| Formula | Symmetry | Functional | Result |
|---|---|---|---|
| CaAuAg | #44 | PET-OMAD-S (machine-learned potential) | G_Hill 17.04 GPa; isotropic Young's modulus in the Voigt–Reuss–Hill (VRH) scheme 47.07 GPa; polycrystalline Poisson's ratio ν (Hill average) 0.381; speed of sound (longitudinal, polycrystalline) 3.187 km s⁻¹; isotropic aggregate V_S 1.396 km s⁻¹; θ_D from elastic constants 167.9 K |
| SrCaHf3O8 | #8 | SevenNet-l3i5 (machine-learned potential) | G_Hill 48.90 GPa; isotropic Young's modulus in the Voigt–Reuss–Hill (VRH) scheme 128.0 GPa; maximum phonon frequency at Γ (simulation cell) 632.1 cm^-1; Ca2Hf3O8–Sr2Hf3O8 mixing energy (C2/m endmembers as reference) 4.053 meV per atom; polycrystalline Poisson's ratio ν (Hill average) 0.309; speed of sound (longitudinal, polycrystalline) 5.098 km s⁻¹ |